Q: What does r²SCAN+rVV10 give for Ca2Ga2SeS4 (space group #164)?
A: The E_f is -1.44 eV atom⁻¹.